First-principles data

Within r²SCAN, MgAl2Si6O16 (space group P1) is found to have an energy spacing of the two uppermost valence bands of 0.03 eV.

Within r2SCAN shifted to the HSE06 gap, RaFe2OS2 (space group Pmmn) is found to have a refractive index n (λ → ∞) of 2.22, a high-frequency dielectric constant of 4.92, a n(589 nm) of 2.33, a birefringence Δn at long wavelengths of 0.130, a birefringence at 589 nm of 0.183 and an Abbe value of 13.

FeBPO4(OH)2 (space group P3221) was studied in r2SCAN+U, where its computed E_gap equals 3.32 eV.

NdAuSb2 (space group P4/nmm) was studied in r2SCAN+rVV10, where its Bader partial charge averaged over Nd sites equals 1.53 e, its Bader partial charge averaged over Au sites equals -0.57 e and its Bader partial charge averaged over Sb sites equals -0.48 e.

Within r²SCAN, Ca3Ir4In7 (space group C2/m) is found to have a plasma frequency ωp of 3.60 eV, a Fermi velocity vF (rms) of 4.99 ×10⁵ m/s, a λ × ρ0 of 20.1 ×10⁻¹⁶ Ω m², a ħω_p,min of 2.78 eV, a largest intraband plasma frequency of 4.62 eV and a resistivity–mean free path product along the best axis of 12.5 ×10⁻¹⁶ Ω m².

Bi4Te3Se3 (space group R3m) was studied in r2SCAN + SOC, where its spin splitting ΔEVB equals 22 meV, its energy separation of the spin-split conduction bands equals 130 meV and its SOC-induced spin-splitting parameter α (conduction band) equals 1.8 eV Å.

CdIn2SnAs4 (space group I-42m) was studied in r2SCAN+rVV10, where its modulus of rigidity equals 26.9 GPa, its elastic modulus equals 70.0 GPa, its Poisson's coefficient ν equals 0.30, its mass density equals 5.63 g cm⁻³, its bulk modulus equals 58.7 GPa and its universal anisotropy factor AU equals 0.73.

C18H13ClN2O (space group P-1) was studied in HSE06, where its computed E_gap equals 2.14 eV.